B3LYP-D4/C-PCM with no outer waters predicts that [Bi(C₂H₄NO₂)(OH)(H₂O)₃]+ (solvent: water) (pentagonal pyramidal, singlet, ligand bound by 1 amine N and 1 carboxyl O; ligand, in any protonation state: glycinate) has a bond length from Bi to the ligand's carboxyl O of 2.323 Å, a bond length from Bi to the ligand's amine N of 2.431 Å, a bond length from Bi to hydroxide of 2.123 Å, a shortest bond length from Bi to water of 2.595 Å and a longest bond length from Bi to water of 2.725 Å.